Computed values

## (101)-oriented alpha-cristobalite SiO2 with 4.9 Q3 Si-OH surface sites per nm², band of the Si-O stretch of OH bonded to Si (mixed with the bend of OH bonded to Si; motion of the slab's own bonds; the lower in wavenumber of 2 such; 2 modes per cell) at the reacting site before the step O-SiMe3* + ZrCp(NMe2)3 → O-Zr(C5H5)(NMe2)2* + SiMe3(NMe2) (earlier: SiMe3(NMe2) binds at O-H and loses NMe2 as HNMe2), simulation cell of 1.6 nm²
r2SCAN+rVV10 results
remark: not checked against measurements
out-of-plane IR intensity per cell: 200 km/mol

## (111) surface of BaF2, reaction Ba* + 2 F* + H(Me2amd)(g) → Ba vacancy + BaF(Me2amd)(g) + HF(g) (Me2amd = N,N'-dimethylacetamidinate) at a top Ba atom (originally bonded to 7 F), cell area 1.48 nm²
r2SCAN+rVV10 results
remark: this method missed its lab check on which materials etch
overall reaction energy per atom removed: 6.63 eV

## non-crystalline In–Ga–Zn oxide with [In]:[Ga]:[Zn] = 1:2:1, Ga atom (bonded to 5 O; 3.99 Å from the defect) at an O vacancy holding one H (charge +1; as H on metal; the missing O was bonded to 2 In and 1 Ga; nearest metals Ga at 1.9 Å, In at 2.3 Å, In at 2.3 Å, Zn at 3.0 Å and In at 3.7 Å)
HSE06 on r2SCAN geometries results
remark: such values missed their lab check; a learned potential made the glass
⁷¹Ga quadrupolar coupling constant C_Q: -19.2 MHz

## Sn(CH3)(OH)2-OSn(OH)2CH3 cluster (model of a Sn-oxo resist) undergoing Sn-O bond cleavage by HF2⁻ in aqueous solution, extra explicit waters: 3, etchant: 1 M, path: new group binds to the metal first
ωB97M-V/SMD//B3LYP-D4 results
remark: this method missed its lab check; in ωB97M-V/SMD it lies below a neighboring minimum, so is no barrier from that side; includes the metal's uptake of water; the metal may hold too few waters; forms with a further bridge, which can be much lower, were left out
Gibbs free energy of the first transition state (Sn-F bond formation and H transfer) relative to the separated reactants at 25 °C: -4.4 kJ/mol

## Al2O3 on (0001)-oriented Al0.25Ga0.75N, N atom (bonded to 2 Al at 1.87 to 1.89 Å and 2 Ga at 1.95 to 1.99 Å; 3.3 Å from the defect's centre; 4.1 Å into the Al0.25Ga0.75N from the interface at the Ga face (0001) of Al0.25Ga0.75N) at an N vacancy (charge -1; 4.0 Å into the Al0.25Ga0.75N from the interface at the Ga face (0001) of Al0.25Ga0.75N) in a stack
PBEsol ΔSCF on HSE06 geometries results
remark: atoms' shifts narrowly missed their lab check; one small model of the interface; the glass has partly ordered
N 1s core-level shift relative to the mean binding energy inside defect-free Al0.25Ga0.75N: -0.82 eV
initial-state term of the N 1s XPS chemical shift, measured from the mean peak position within the Al0.25Ga0.75N layer of the defect-free model: -0.78 eV
core-hole relaxation part of the N 1s chemical shift with respect to the mean line inside the defect-free Al0.25Ga0.75N: -0.04 eV

## wurtzite Al0.67Sc0.33N(0001) film sandwiched between Ti-terminated TiN(111) electrodes under short-circuit conditions, 8 cation planes thick, ordered alloy with zigzag chains of the rarer cation, rock-salt TiN strained to fit the film, abrupt single-domain model, with 1/3 N removed and 1/3 O added for each outermost cation at its top interface, at the top electrode
LDA on r2SCAN+rVV10 geometries results
remark: the same calculation in r2SCAN+rVV10 missed its lab check; the electrode is strained by up to 5.6%; a band edge may be pinned at the Fermi level; includes any change in the interface's bonding
change in electron Schottky barrier height on polarization reversal (P away from minus toward the electrode): -0.38 eV

## Ru in P63/mmc, no. 194, S adatom on the (0001) surface, unreconstructed, B-type step (close-packed, triangular microfacet) of vicinal (01-19), terraces averaging 10.5 Å, steps alternating A and B, S at the step every 8.1 Å along it, bound to 1 Ru at the foot of the step, 2 Ru in the terrace and 2 Ru at the edge
PBEsol results
vertical distance above the unrelaxed step edge: -0.35 Å
in-plane offset Δx from the unrelaxed step edge in the step-down direction: 2.10 Å
shortest sulfur-ruthenium distance: 2.29 Å

## step from cyclo[CCHCH(O)CHCH]* and O* (initial state) to cyclo[CCCHCH(O)CH]* and OH* (final state) on the Ir(100) facet
optB88-vdW//rev-vdW-DF2 results
remark: not checked against measurements
ΔE_r (each adsorbed species calculated separately): -0.08 eV

## amorphous In-Ga-O with In:Ga = 3:1, O atom (bonded to 3 In and 1 Ga; 3.87 Å from the defect) at interstitial H (charge -1; as a hydroxyl; nearest metals In at 2.6 Å, In at 2.6 Å, In at 2.9 Å, In at 3.2 Å and In at 3.5 Å)
r²SCAN results
remark: such values missed their lab check; a learned potential made the glass; metals trap two of the electrons, and in HSE06 such forms are almost never as stable as charge +1
¹⁷O quadrupolar coupling constant C_Q: 2.45 MHz
asymmetry parameter of the nuclear quadrupole interaction: 0.11

## zinc-blende ZnSe in F-43m, no. 216, Fe in an interstitial position, q = +1, S = 3/2, without phonon–carrier scattering, n_def = 1×10²⁰ cm⁻³
r2SCAN + T-matrix and Boltzmann transport results
remark: this method missed its lab check on dopants that give free carriers; the defect's scattering is probably a little low; leaves out scattering by the defect's spin or reorientation
relative reduction in κ_ph (300 K): 27 %
1/κ_defective − 1/κ_pristine at 300 K: 20 m K/kW

## Mo2C in Pbcn, no. 60, In atom occupying a C lattice site, chemical potentials bounded by the elemental phases or spontaneous vacancy formation, competing compounds not considered
RPBE on r2SCAN geometries results
remark: not checked against measurements
In impurity formation energy in the Mo-rich limit, referenced to bulk In: 7.27 eV
In impurity formation energy in the C-rich limit, referenced to bulk In: 7.82 eV

## non-crystalline In–Ga–Zn oxide with [In]:[Ga]:[Zn] = 4:1:1, O atom (bonded to 2 In and 1 Ga; 3.53 Å from the defect) at an O vacancy holding one H (charge -1; as H on metal; the missing O was bonded to 3 In; nearest metals In at 1.4 Å, In at 2.2 Å, In at 2.6 Å, In at 3.6 Å and Ga at 3.8 Å)
LAK on r2SCAN geometries results
remark: such values missed their lab check; a learned potential made the glass; metals trap two of the electrons, and in HSE06 such forms are almost never as stable as charge +1; includes a lasting rearrangement of the glass
¹⁷O quadrupolar coupling constant C_Q: 3.93 MHz

## F-43m BP containing 6.7×10²⁰ cm⁻³ of C_B defects (1.56% of B sites), periodic dopants in the neutral charge state, lattice vectors of the r2SCAN-relaxed undoped host, spin-orbit effects omitted
LAK on r2SCAN geometries results
remark: the same calculation in HSE06 missed its lab check; the mass is rough, as the band is strongly mixed
optical effective mass of electrons m*_opt: 0.380 mₑ
ħω_p: 1.56 eV

## reaction 5/2 HfSi(s) + SiHCl3(g) → 7/4 HfSi2(s) + 3/4 HfCl4(g) + 1/2 H2(g)
r2SCAN+rVV10//rev-vdW-DF2 results
remark: this method missed its lab check, putting depositions too far uphill
E_elec(products) − E_elec(reactants): -0.71 eV
thermodynamic driving force as ΔG of reaction at 200 °C, each gas at 1 bar: -0.92 eV
thermodynamic driving force as ΔG of reaction at 300 °C, each gas at 1 bar: -0.95 eV
thermodynamic driving force as ΔG of reaction at 400 °C, each gas at 1 bar: -0.99 eV

## monoclinic HfO2, O self-interstitial neighboring H in an interstitial position, total magnetization (μB): 1 for q = -2, 0 for q = -3, metastable minimum for q = -3
HISS results
remark: one charge is never the lowest (negative U); the pair isn't bound at some charges; one vibration describes it poorly; the host also self-traps holes; such values missed their lab check
FWHM at 0 K of the luminescence from hole capture by a centre of charge -3: 0.44 eV

## dissociation of adsorbed CuCl into Cu and Cl on the Al-terminated (001) surface of θ-CuAl2 at a precoverage of 5.5 Cu per nm², A = 1.46 nm²
r2SCAN+rVV10//rev-vdW-DF2 results
remark: the same calculation in rev-vdW-DF2 missed its lab check on clean surfaces' barriers; an adsorbed state may be short-lived; the layer has a lower arrangement that the search missed; the surface itself rearranges; the layer rearranges into a lower form than its reference; a lower path, on which other bonds change too, may exist
barrier height from the adsorbed reactant to the transition state: 0.32 eV

## the reaction H2O* → OH* + H* on Rh(111) precovered with 1.9 (MeCp) per nm², 1.57 nm² cell
rev-vdW-DF2 results
remark: this method missed its lab check on clean surfaces' barriers
barrier height from the adsorbed reactant to the transition state: 0.75 eV
activation barrier for the back reaction starting from separately adsorbed products: 0.84 eV
TS energy vs. gas-phase reactant: 0.33 eV

## bare tetragonal SrTiO3(001), TiO2-ended, ordered monolayer of the sulfonic acid C4H10O3S (R-SO3H → RSO3* + H*, R = butyl, H* on a surface anion), 3.3 molecules per nm², 1 per cell
optB88-vdW on rev-vdW-DF2 geometries results
remark: not checked against measurements
grafting energy per molecule from the vapour onto the ungrafted surface (favourable when negative): -3.29 eV

## amorphous In-Zn oxide (In:Zn = 5:1), O atom (bonded to 4 In at 2.08 to 2.27 Å), defect-free, quenched sample 5
r2SCAN with semicore states results
remark: such values missed their lab check; a learned potential made the glass; the sign means little, as η is near 1
¹⁷O quadrupolar coupling constant C_Q: -2.60 MHz

## the reaction MoOCl3* → MoOCl2* + Cl* on Si-terminated Mo3Si(110) precovered with 17.7 Si per nm², 1.35 nm² cell
RPBE//rev-vdW-DF2 results
remark: the surface itself rearranges; an adsorbed state may be short-lived; the layer rearranges into a higher form than its reference, and a lower one may exist; the search may have missed a lower arrangement of the layer; only an estimate, as no saddle converged
barrier height from the adsorbed reactant to the transition state: 0.18 eV

## MgCp2 on bare Ta(110), associative (non-dissociative) adsorption at 0.81 nm⁻²
r2SCAN+rVV10 results
remark: this method missed its lab check; partly dissociated, with a bond stretched by over 18%; at best metastable, as a reacted form is lower in r2SCAN+rVV10
adsorbate binding energy E_b (more negative = stronger binding): -4.20 eV

## interstitial Be solute atom in hydrogen-containing amorphous silicon nitride (SiN:H, 20% H), E_F = E_g/2 above the VBM
PBEsol on r2SCAN geometries results
remark: not checked against measurements; the glass is a bond-switching model; no lower charge was tried; the guest binds to a flaw of the glass in some cells; this method may prefer other sites
thermodynamically stable charge state: 0.00 e

## gaseous Sn(acac)2, name: bis(acetylacetonato)tin
G0W0@ωB97X-D3(BJ)//ωB97X-D3(BJ) results
remark: not checked against measurements
binding energy of occupied level 14 counted down from the HOMO, degenerate levels counted once: 14.9 eV
binding energy of occupied level 15 counted down from the HOMO, degenerate levels counted once: 15.5 eV
binding energy of occupied level 16 counted down from the HOMO, degenerate levels counted once: 16.1 eV
binding energy of occupied level 17 counted down from the HOMO, degenerate levels counted once: 16.1 eV
binding energy of occupied level 18 counted down from the HOMO, degenerate levels counted once: 16.5 eV
binding energy of occupied level 19 counted down from the HOMO, degenerate levels counted once: 17.4 eV

## hydroxylated α-Al2O3(1-102) with 4.1 terminal and 4.1 bridging OH per nm², ordered monolayer of the aminosilane C22H49NSi (O-H* + R-SiMe2(NMe2) → O-SiMe2R* + HNMe2, R = octadecyl), grafting density 2.74 molecules/nm², 2 per simulation cell
rev-vdW-DF2 results
remark: not checked against measurements
grafting energy per molecule from the vapour onto the ungrafted surface (favourable when negative): -2.10 eV
SAM formation energy per area vs the unfunctionalized surface and gas-phase precursor (favorable when negative): -5.8 eV/nm²